beta-trisilicon tetranitride (No. 176), point defect P$_{\mathrm{N}}$, charge +2, on the N site with 3 Si at 1.73 Å, atom: N with 1 P at 1.85 Å and 3 Si at 1.92 Å, 1.8 Å from the defect / r2SCAN ΔSCF (remark: such values missed their lab check) / core-level N 1s binding-energy shift (relative to the same site in the perfect crystal): 3.23 eV / core-level N 1s binding-energy shift (relative to the mean over N's sites in the perfect crystal): 2.93 eV / initial-state part of the N 1s shift (relative to the same site in the perfect crystal): 3.87 eV / final-state (screening) part of the N 1s shift (relative to the same site in the perfect crystal): -0.64 eV
α-cristobalite SiO$_2$ (101) with silanol number α$_{OH}$ = 4.9 nm⁻² (single silanols), N atom (in C2H6NSi; bonded to 2 C and Si; accepting an H bond from O) of the adsorbed product of the step O-SiH(NMe2)2* → O-SiH(NMeCH2)* + HNMe2 (earlier: SiH(NMe2)3 binds at O-H and loses NMe2 as HNMe2), coverage 0.61 per nm² / PBEsol ΔSCF on r2SCAN+rVV10 geometries (remark: not checked against measurements; the product may have lower forms) / core-level N 1s binding-energy shift (relative to N bonded to 2 C and Si in gaseous SiH(NMe2)3): 0.69 eV